Computed values

When a defect pair of a substitutional F impurity at the O site and a substitutional Sn impurity at the Si site in α-quartz silica (charge 0, C1 symmetry, local vibrational mode: the only one, mainly a stretch of Si-F, in a phonon gap) is calculated with HSE06 at r2SCAN's lattice (remark: its lab check passed, but had no case like this), the ν_harm is 947 1/cm.